Ga₅AlP₆ (space group Cm) was studied in GLLB-SC, where its hole eff. mass (directional harmonic avg.) equals 0.267 m_e.